With PBEsol, we obtain for CdK2SiTe4 (I-42m) (strained +1.2% in shear between [110] and [001]) an E_strain of 0.114 meV/atom and a τ of 0.096 GPa.
With r²SCAN, we obtain for CdCN2 (R-3m) (+3% shear strain between [0001] and [11-20]) an E_strain of 0.437 meV/atom and a τ of 0.312 GPa.
Calculations on Pb3O4 (Pbam) (biaxial ε∥ = -1.5%, (100) plane) with LDA yield an E_strain of 4.157 meV/atom and a mean in-plane normal stress in the tension-positive convention of -2.733 GPa.
Calculations on La2GeMoO8 (I-4) (biaxial ε∥ = +2.4%, (001) plane) with SevenNet-0 (machine-learned potential) yield an E_strain of 8.842 meV/atom and a mean in-plane normal stress in the tension-positive convention of 4.126 GPa.
Calculations on Mg6SO3Se2 (P1) (biaxial ε∥ = +3%, (100) plane) with r²SCAN yield an E_strain of 13.84 meV/atom and a mean in-plane normal stress in the tension-positive convention of 4.123 GPa.
With TM, we obtain for ZnMg3O4 (P4/mmm) (-3% [100] uniaxial strain) an E_strain of 8.381 meV/atom and a uniaxial stress (tension positive) of -9.358 GPa.
With SevenNet-l3i5 (machine-learned potential), we obtain for Mn2SrSb2 (P-3m1) (biaxial ε∥ = -2%, (0001) plane) (remark: not the ground state) an E_strain of 3.633 meV/atom and a mean in-plane normal stress in the tension-positive convention of -1.001 GPa.
With MACE-MPA-0+D3(BJ) (machine-learned potential), we obtain for SnAl2ZnO6 (P-3m1) (+2.4% biaxial strain in (0001), no Poisson relaxation) an E_strain of 15.31 meV/atom and a mean in-plane normal stress in the tension-positive convention of 8.637 GPa.